With PBEsol, we obtain for orthorhombic Ag4Au4Sn in Imm2 a density of states within about 0.4 eV of the Fermi level of 0.288 states/eV per atom, a highest zone-centre vibration of the computed cell of 143.9 cm⁻¹ and an energy of mixing from Au8Sn and Ag8Sn in the I4/mmm structure of -43.59 meV/atom.
Calculations on Sn at the Ge position in tetragonal As3GeIr4La2 in P-4m2 (1 in 4) with TASK yield a density of states within about 0.4 eV of the Fermi level of 0.486 states/eV per atom.
Calculations on a neutral Al-on-Ga antisite (site 1 of 3) in Sr2ZnGa4Al3 in P-4m2 (30-atom cell) with optPBE-vdW yield a density of states within about 0.4 eV of the Fermi level of 0.264 states/eV per atom.
With r2SCAN, we obtain for monoclinic Ca4CoIrRu2Sn8 in Cm a density of states within about 0.4 eV of the Fermi level of 0.481 states/eV per atom and an energy of mixing from Ca2RuIrSn4 and Ca2RuCoSn4 in the Amm2 structure of 0.035 meV/atom.
Calculations on Se at the As position in tetragonal AsCu3S4 in I-42m (1 in 4) with HSE06 yield a density of states within about 0.4 eV of the Fermi level of 0.133 states/eV per atom.
With LDA, we obtain for orthorhombic NbSi6Ti2 in C222 a density of states within about 0.4 eV of the Fermi level of 0.336 states/eV per atom.
Calculations on alpha-CTa2 with PBEsol yield a density of states within about 0.4 eV of the Fermi level of 0.276 states/eV per atom.
Calculations on Al at the Ga position in rhombohedral Cu3GaSc2 in R-3m (1 in 4) with HSE06 yield a density of states within about 0.4 eV of the Fermi level of 0.480 states/eV per atom.
With N12, we obtain for Sb at the Sn position (next to 4 Ag, 2 Cu and 8 Ni) in tetragonal AgCu3Ni8Sn4 in P4/mmm (1 in 8) a density of states within about 0.4 eV of the Fermi level of 0.530 states/eV per atom.
Calculations on a neutral Cu vacancy defect in tetragonal AgAl2Cu2 in P4/mbm (40-atom cell) with BLYP yield a density of states within about 0.4 eV of the Fermi level of 0.257 states/eV per atom.
Calculations on a neutral C interstitial in tetragonal AlSnTi2 in P4/mmm (32-atom cell) with vdW-DF-cx yield a density of states within about 0.4 eV of the Fermi level of 0.757 states/eV per atom.
With HSEsol, we obtain for a neutral Sb-on-Ga antisite in GaGe2Sb in I-42d (32-atom cell) a density of states within about 0.4 eV of the Fermi level of 0.248 states/eV per atom.
With r²SCAN-L, we obtain for Nb2Pd9Sb in P4/mmm a density of states within about 0.4 eV of the Fermi level of 0.705 states/eV per atom.
Calculations on a neutral Pt-on-Ni antisite (site 1 of 3) in orthorhombic FeNi5Pt2 in Cmmm (32-atom cell) with r2SCAN yield a density of states within about 0.4 eV of the Fermi level of 0.886 states/eV per atom, a spin polarisation near the Fermi level of -62.53 %, a net spin moment of the cell of 30.37 μB and a largest spin moment on one atom of 3.234 μB.
With r2SCAN, we obtain for a neutral H interstitial in rhombohedral AgBi2O6Pt in R3 (30-atom cell) (remark: doubtful: the average over energy may be far from the value at the Fermi level itself, and can even change the other way) a density of states within about 0.4 eV of the Fermi level of 0.300 states/eV per atom.
Calculations on orthorhombic O2Pb in Pnma with WC (remark: doubtful: the average over energy may be far from the value at the Fermi level itself, and can even change the other way) yield a density of states within about 0.4 eV of the Fermi level of 0.565 states/eV per atom.
Calculations on Ti6InBi in Pm-3 with BEEF-vdW yield a density of states within about 0.4 eV of the Fermi level of 1.539 states/eV per atom.
With PBEsol, we obtain for monoclinic CaClFeO2 in C2/m (remark: not the ground state; doubtful: the moment doesn't fit the electron count, so bands are partly filled on this k-mesh) a density of states within about 0.4 eV of the Fermi level of 0.417 states/eV per atom, a spin polarisation near the Fermi level of -45.42 % and a largest spin moment on one atom of 3.041 μB.
Calculations on rhombohedral GaPd2Sr in R-3m with PBEsol yield a density of states within about 0.4 eV of the Fermi level of 0.397 states/eV per atom.
With r2SCAN, we obtain for monoclinic Co3Fe2Pt4 in C2/m a density of states within about 0.4 eV of the Fermi level of 0.562 states/eV per atom, a spin polarisation near the Fermi level of -52.70 %, a shear modulus (Hill average) of 84.18 GPa, a Young's modulus (Hill average) of 223.3 GPa, a largest spin moment on one atom of 3.327 μB and a Poisson's ratio (Hill average) of 0.326.
Calculations on triclinic CoMgZn11 in P-1 with AM05 yield a density of states within about 0.4 eV of the Fermi level of 0.352 states/eV per atom.
Calculations on Fe at the Ru position (site 3 of 6) in tetragonal Al5Cu2NiRu6 in P4mm (16.7% Fe) with LDA yield a density of states within about 0.4 eV of the Fermi level of 0.940 states/eV per atom, a spin polarisation near the Fermi level of -4.17 %, a net spin moment of the cell of 0.436 μB and a largest spin moment on one atom of 0.360 μB.
Calculations on a neutral Ga-on-Te antisite (next to 6 Ga) in In2Ga2STe3 in R3m (32-atom cell) with HSEsol yield a density of states within about 0.4 eV of the Fermi level of 0.307 states/eV per atom.
With r2SCAN, we obtain for a neutral Fe vacancy defect (site 3 of 3) in orthorhombic Fe12Zr in Immm (26-atom cell) a density of states within about 0.4 eV of the Fermi level of 0.648 states/eV per atom, a spin polarisation near the Fermi level of -47.81 %, a net spin moment of the cell of 57.74 μB and a largest spin moment on one atom of 2.898 μB.